Simulation summary

We ran rev-vdW-DF2 on the band of the symmetric Hf-F stretch of F bonded to two Hf (mixed with the Hf-F stretch of F bonded to Hf and Mo; one mode per cell) at the reacting site after the step MoF6 → MoF5* + F* on m-HfO<sub>2</sub>(-111) surface without adsorbates (1.3 nm² cell) (remark: such values missed their lab check in r2SCAN+rVV10; other bonds also changed, which the equation doesn't show; the product may have lower forms; less sure, as it couples to atoms that were held) and found that its harmonic wavenumber is 422 cm-1.
When a C atom (in C11H24N3Zr; bonded to 3 H and N; C-N 1.44 Å; one of 2 alike) of reacted ZrCp(NMe2)3 (turned into C11H24N3Zr (with H from the slab, on O)) on amorphous SiO<sub>2</sub> surface with OH at an areal density of 4.1 nm⁻² (coverage 0.69 per nm²) is calculated with HSE06 ΔSCF on r2SCAN+rVV10 geometries (remark: not checked against measurements; one small patch, and a learned potential made the glass; the surface is metastable, as it has a lower form; other products may be lower), the core-level C 1s binding-energy shift (relative to C bonded to 3 H and N in gaseous ZrCp(NMe2)3) is -0.40 eV.
When an α-In2Se3-type monolayer of Al2O3 (in a form with sixfold metals and the middle anion centred (AbCaB), on its own relaxed lattice) is calculated with PBEsol (remark: not checked against measurements), the energy relative to the polar form is -112.96 meV per 5-atom cell.
We ran transition-state theory on rev-vdW-DF2//r2SCAN+rVV10 on the reaction CCl4(g) → CCl3* + Cl* (dissociative adsorption; CCl3 goes to the As atom and Cl to the Ga atom) at two top atoms that face each other across a trough (bare Ga and bare As) on GaAs(110) clean surface (1.35 nm² cell) (remark: r2SCAN+rVV10 missed its lab check on barriers; its electronic state is in doubt; the path was followed in a higher electronic state) and found that its log10 of the rate of crossing the barrier in s⁻¹ (from the gas at 1 Torr, per free site, 400 °C) is 1.8, its log10 of the rate of crossing the barrier in s⁻¹ (from the gas at 1 Torr, per free site, 550 °C) is 2.0, its log10 of the rate of crossing the barrier in s⁻¹ (from the gas at 1 Torr, per free site, 700 °C) is 2.1, its log10 of the rate constant of crossing the barrier in s⁻¹ (from the adsorbed state, 400 °C) is 9.8, its log10 of the rate constant of crossing the barrier in s⁻¹ (from the adsorbed state, 550 °C) is 10.4 and its log10 of the rate constant of crossing the barrier in s⁻¹ (from the adsorbed state, 700 °C) is 10.8.
When an O atom (bonded to H and C) of intact adsorbed phenol on clean Si(100)-p(2×2) with buckled dimers (coverage 0.85 per nm²) is calculated with r2SCAN+rVV10, the bond length O-H is 0.97 Å, the bond length O-C is 1.36 Å and the height above the adsorbate-free surface's top heavy atom is 2.3 Å.
We ran G0W0@ωB97X-D3(BJ)//ωB97X-D3(BJ) on gaseous MoF4Cl2 (name: dichlorotetrafluoromolybdenum) (remark: not checked against measurements) and found that its binding energy of occupied level 1 (counted from the highest, with levels of like energy grouped) is 12.6 eV, its binding energy of occupied level 2 (counted from the highest, with levels of like energy grouped) is 12.7 eV, its binding energy of occupied level 3 (counted from the highest, with levels of like energy grouped) is 13.0 eV, its binding energy of occupied level 4 (counted from the highest, with levels of like energy grouped) is 15.0 eV, its binding energy of occupied level 5 (counted from the highest, with levels of like energy grouped) is 15.7 eV and its binding energy of occupied level 6 (counted from the highest, with levels of like energy grouped) is 15.7 eV.